CdIn2S2Se2 in C2, Te substituting for S, 1 in 10 by HSE06 => substitution energy 0.48 eV
Sr4HgPb2 in R-3m, no. 166, Lu_{Sr} (7-fold site), 1 out of 16 by MACE-MPA-0 (machine-learned potential) => substitution energy 0.88 eV
Hf2TiInN in P4/mmm, Mo substituting for Ti, 1 in 6 by PBEsol => substitution energy 1.21 eV
La3NOS2 in C2/m, no. 12, Br_{S} (6-fold site), 1 out of 8 by vdW-DF3-opt2 (remark: doubtful: it includes the strain energy of another functional's geometry) => substitution energy 0.84 eV